Simulation summary

[r2SCAN+rVV10] TlBr2Cl in Pnna: average volume of thallium atoms by Bader partitioning = 19.0 Å3, average volume of bromine atoms by Bader partitioning = 34.8 Å3, average volume of chlorine atoms by Bader partitioning = 30.6 Å3
[r2SCAN] MgGa₅Al in P4/mmm: lightness in the CIE L*a*b* color space = 93, CIELAB red-green coordinate a* = 0.00, CIELAB yellow-blue coordinate b* = -1, C* value in CIELAB color space = 1
[r2SCAN+rVV10] RbAgZrSe2S in P21/m: S quadrupolar coupling magnitude = 3.20 MHz, highest zero-field quadrupole resonance frequency of the S nuclei = 1.67 MHz
[r2SCAN+U shifted to the HSE06 gap] Rb₃Ce(AsO₄)₂ in P-3m1: n(E ⊥ c) at 589 nm = 1.67, refractive index along the c axis at 589 nm = 1.68
[r2SCAN] Y₄Ir₂Zn in R-3m, iridium-193 Mössbauer spectra: δ(Ir) relative to metallic Ir = 2.20 mm/s
[r2SCAN+SOC] monoclinic aluminum niobate: SOC-induced valence-band spin splitting = 0.00 meV, valence-band spin-splitting coefficient α = 0.00 eV Å, spin splitting of the conduction band = 0.00 meV, spin-splitting strength α in the conduction band = 0.00 eV Å
[r2SCAN] YZr₂In in Cmcm: shear modulus = 29.6 GPa, elastic modulus (E) = 77.8 GPa, transverse contraction ratio = 0.31, mass per unit volume = 6.16 g cm⁻³, hydrostatic bulk modulus = 69.0 GPa, elastic anisotropy index Aᵁ = 3.8
[r2SCAN+U] InPuBr₄ in C2/c: local magnetic moment on Pu = 4.80 μB